Within r2SCAN-D4//ωB97X-D3(BJ), the reaction RuI(g) + e⁻ → Ru⁺(g) + I⁻(g) + e⁻ (remark: not checked against measurements; includes a large, rough spin-orbit shift; an atom's spin-orbit lowering may be too small) is found to have a thermochemical threshold at 0 K of 7.16 eV.
Within RPBE, Si replacing Al at the (112)[1-10] STGB in θ-CuAl2 (solute coverage of one atom per 0.83 nm²) (remark: not checked against measurements; the fracture surfaces are metastable) is found to have a Δ(2γ_int) per solute atom in the Rice-Wang model, solute in the as-cleaved position (negative = embrittling) of -0.25 eV.
Within r2SCAN meta-GGA, an O atom (bonded to 3 In and 1 Zn at 2.14 to 2.41 Å) in amorphous InZnO_x (In/Zn = 1/1) (quenched structure 3, no defects) (remark: such values missed their lab check; a learned potential made the glass) is found to have an electric quadrupole coupling constant C_Q of the O-17 nucleus of 3.84 MHz and an electric field gradient asymmetry parameter of 0.69.
Within LAK on r2SCAN geometries, a Zn atom (bonded to 5 O; to 4 O without the defect; 2.99 Å from the defect) at an O vacancy (charge +2; the missing O was bonded to 1 In, 1 Ga and 1 Zn; nearest metals Zn at 2.4 Å, In at 2.5 Å, Ga at 2.7 Å, Zn at 3.0 Å and In at 3.2 Å) in amorphous InGaZnO4 of low density (5.53 g/cm³) (remark: such values missed their lab check; a learned potential made the glass) is found to have a ⁶⁷Zn quadrupole coupling constant (C_Q) of -21.2 MHz.
a free pair of neutral oxygen and magnesium atoms (state: lowest found, energy reference: free atoms) was studied in scalar-relativistic MP2 (remark: not checked against measurements), where its interaction energy at a separation of 0.7 Å equals 88.47 eV, its interaction energy at a separation of 0.8 Å equals 57.51 eV, its interaction energy at a separation of 0.9 Å equals 38.85 eV, its interaction energy at a separation of 1 Å equals 24.98 eV, its interaction energy at a separation of 1.1 Å equals 14.37 eV and its interaction energy at a separation of 1.2 Å equals 7.478 eV.
N2 on hydroxyl-covered monoclinic HfO2 (-111) with μ1-OH, bridging OH and H2O densities of 2.3, 2.3 and 2.3 nm⁻², respectively (non-dissociative adsorption, θ = 0.76 nm⁻²) was studied in r2SCAN+rVV10, where its length of the shortest adsorbate-to-surface N-Hf bond equals 2.60 Å and its largest-magnitude change in N-N bond length on adsorption (signed) equals 0.000 Å.
Within DLPNO-CCSD(T)/CBS//B3LYP-D4 plus ωB97M-V/SMD solvation, aqueous Si–N hydrolysis of the Si(NH2)(OH)2-NHSiH3 cluster model of SiN_x with water as the attacking species (extra explicit H2O: 3, medium: pure water, mechanism: associative) (remark: this method missed its lab check; in ωB97M-V/SMD it lies below a neighboring minimum, so is no barrier from that side) is found to have a relative Gibbs energy of the third transition state (hydrogen transfer, 25 °C, separated reactants = 0) of 36.5 kJ/mol and a ΔG(isolated reactants → Si–N cleavage TS4) at 25 °C of 22.6 kJ/mol.
the O2⁻ + O dissociation channel of electron attachment to an isolated O3 molecule (parent molecule: ozone) was studied in ωB97M-V//ωB97X-D3(BJ) (remark: not checked against measurements; spin-contaminated), where its thermochemical threshold at 0 K equals 0.30 eV.
AbA/BaB/AbA/BaB-stacked 4-layer MoS2 (sites labeled bottom to top, uppercase for anions and lowercase for cations) was studied in rev-vdW-DF2 (remark: not checked against measurements), where its E_VBM − E_vac (top side) equals -5.573 eV and its CB edge position vs. top vacuum level equals -4.591 eV.
Sn-doped antipolar orthorhombic Pbca ZrO2 with 12.5% of the cation sites occupied by Sn (zero stress, one Zr28Sn4O64 special quasirandom structure (SQS)) was studied in HSE06 on r2SCAN+rVV10 geometries (remark: not checked against measurements), where its highest occupied energy level vs. that of the polar Pca2_1 polymorph, aligned on the anions equals -0.11 eV and its CBO with respect to the polar Pca21 phase, aligned at the anions equals -0.14 eV.
Within DD-PBE0 on HSE06 geometries, a vacancy of Si in Si2N2O in Cmc21 (charge -3, spin 1/2, about C1 symmetry, nucleus: Si with 1 O at 1.63 Å and 3 N at 1.65 to 1.74 Å, 1.65 Å from the atom with the most spin) is found to have a spin density integrated over the atom's Voronoi cell of 0.006 electrons.
Within rev-vdW-DF2//r2SCAN+rVV10, the reaction Hf* + 4 F* + 2 HCl(g) → Hf vacancy + HfF2Cl2(g) + 2 HF(g) at a top Hf atom (originally bonded to 6 F) on HfOF2 in the amorphous phase (1.39 nm² surface cell) (remark: r2SCAN+rVV10 missed its lab check on which materials etch; one site of one small amorphous model) is found to have a ΔE_rxn per atom removed (overall reaction) of 2.67 eV.
gaseous PhSH (name: benzenethiol) was studied in r2SCAN-D4//ωB97X-D3(BJ) (remark: this method's mean absolute error is over its lab check's limit), where its vertical IP equals 8.12 eV.
the third intermediate in the aqueous cleavage of the Si-O bond of SiF3-OSiH3 (a cluster model of SiO2) by HF with HCl (3 further explicit waters, etchant at 1 mol/L, its parts already together, associative path; at this point: adduct) was studied in ωB97M-V/SMD//B3LYP-D4, where its WBI(Si–O_leaving) equals 0.39, its IAO partial charge of the central Si equals 2.00 e and its q_IAO(leaving O) equals -0.82 e.
a tantalum adatom on copper (111) was studied in DFT (PBEsol) (remark: the same calculation in r2SCAN+rVV10 missed its lab check on barriers), where its lowest-barrier direction's hop activation energy equals 0.050 eV.
Within HISS, a Rh_Si center in β-N4Si3 (total spin moment of 1 μB in the 0 charge state and 2 μB in the -1 charge state) is found to have an offset ΔQ of the potential energy curve minima for charge states 0 and -1 of 1.41 amu^½ Å and a max. atomic displacement, 0/-1 of 0.15 Å.
orthorhombic AlLuPt in Pnma (r²SCAN meta-GGA geometry, axes labelled c, a, b from longest to shortest) was studied in r2SCAN + spin-orbit coupling, where its ballistic conductance per unit area across the (111) plane equals 0.393 ×10¹⁵ S/m².
c-Si (Fd-3m) at a substitutional As doping level of 2.3×10²⁰ cm⁻³ (atomic fraction 0.463%) (periodically repeated neutral dopants, lattice constants fixed at the undoped r2SCAN values, no SOC) was studied in TASK on r2SCAN geometries (remark: the same calculation in HSE06 missed its lab check), where its electron optical mass (pristine host, rigid-band model, same carrier concentration) equals 0.294 mₑ and its unscreened Drude plasma frequency of the pure host with equivalent rigid-band electron doping equals 1.04 eV.
Randomly placed interstitial B atoms in cubic Rh in Fm-3m (12.0 defects per 100 lattice sites) was studied in r2SCAN on PBEsol geometries, where its estimated relative weight of Rh states in the Fermi-level PDOS equals 100 % and its estimated relative weight of B states in the Fermi-level PDOS equals 0.0 %.
The reaction O-[C5H13O2Si]* + MoOCl4 → O-MoCl4(O[C5H13O2Si])* at a full inhibitor layer of trimethoxy(propyl)silane (bound by Si(nPr)(OMe)3 + H* → SiC5H13O2* + CH4O; 2.8 per nm²), less one molecule per cell, on a-SiO2 with an OH site density of 4.1 sites/nm² (1.45 nm² supercell, gas pressure 10 Pa) was studied in transition-state theory on HSE06-D3(BJ)//r2SCAN+rVV10 (remark: not checked against measurements; an unconfirmed saddle; one patch of a glass that a learned potential made; the product can fall back, so it assumes a further step that takes 1 s; the slab has a lower form; with estimated vibrations), where its log10 of the net rate per site in s⁻¹ at 250 °C, for this reaction in the absence of competing ones equals -17.7, its log10 of the net rate per site in s⁻¹ at 400 °C, for this reaction in the absence of competing ones equals -14.7 and its log10 of the net rate per site in s⁻¹ at 550 °C, for this reaction in the absence of competing ones equals -14.6.
Slip by 1/6[-1-12] on (111) in PbTe in Fm-3m was studied in PBEsol on r2SCAN geometries (remark: not checked against measurements; the crystal is soft or unstable, so it depends on the cell's height), where its γus (normal relaxation only) equals 322 mJ/m² and its γ-surface energy at the full slip vector, atoms relaxed only perpendicular to the slip plane equals 296 mJ/m².
polar orthorhombic (Pca21) Hf0.5Zr0.5O2 with Ca on 6.25% of the cation sites and compensating vacancies on 3.12% of the O sites (film orientation (001), biaxial strain +2%, alloy model: one Hf15Zr15Ca2O62 SQS, domain state: single, tensor axes: 1 = long axis, 3 = P direction from the fluorite reference) was studied in DFT-LDA (remark: not checked against measurements), where its elastic stiffness coefficient c11 (Voigt notation) equals 305 GPa, its elastic stiffness coefficient c22 (Voigt notation) equals 354 GPa, its elastic stiffness coefficient c33 (Voigt notation) equals 341 GPa, its elastic stiffness coefficient c23 (Voigt notation) equals 115 GPa, its elastic stiffness coefficient c13 (Voigt notation) equals 103 GPa and its elastic stiffness coefficient c12 (Voigt notation) equals 107 GPa.
An Al_V center in hexagonal NV in P-6m2 was studied in r2SCAN meta-GGA (remark: not checked against measurements; a structure wasn't relaxed in its final electronic state), where its E_sol(Al), μ_Al = E_bulk(Al), μ_V = E_bulk(V) equals 2.52 eV.
A Ga atom (bonded to 4 O at 1.84 to 1.87 Å) in amorphous multicomponent oxide with In, Ga and Zn cations in a mole ratio of 2:2:1 (quenched structure 7, no defects) was studied in HSE06 on r2SCAN geometries (remark: such values missed their lab check; a learned potential made the glass), where its quadrupole interaction constant C_Q of the ⁷¹Ga nucleus equals -12.3 MHz.